Compound & Space group & Case & Theory & Remark & Result \\
\hline
intermetallic PtPd$_6$Au & P4/mmm, tetragonal & Ir$_\text{Pt}$ center, 1 of 4 replaced & r2SCAN+rVV10 & - & substitution energy E$_{sub}$ 0.57 eV \\
MgGeN$_2$ & P2$_1$/c, monoclinic & - & PET-OMat-S+D3(BJ) (machine-learned potential) & - & ΔH$_f$ -0.67 eV/atom \\
Ta3Mo & I4/mmm & - & MVS & - & density of states within about 0.2 eV of the Fermi energy 0.957 states/eV per atom \\
Zn$_2$AlNO$_2$ & Cmc2$_1$, orthorhombic & - & N12-SX & - & computed lowest direct band-gap energy E$_{dir}$ 3.530 eV \\
Sc4Nb6Ge5As & Cm & close pair & SG4 & - & density of states within about 0.4 eV of the Fermi energy 0.544 states/eV per atom \\
intermetallic TiNb$_6$Ga & Amm2, orthorhombic & Ta$_\text{Ti}$ center, 1 of 4 replaced & r2SCAN+SOC & doubtful: it includes the strain energy of another functional's geometry & substitution energy E$_{sub}$ 0.16 eV \\
intermetallic HfVAu$_4$(110) surface & P4/mmm, tetragonal & 9.8 Å thin film & r²SCAN & doubtful & work function 4.56 eV \\
In$_3$GaP$_3$Sb & Amm2, orthorhombic & - & HSE & - & computed largest energy gap near the Fermi level 0.866 eV; computed E$_{gap}$ (HOMO-LUMO) 0.866 eV \\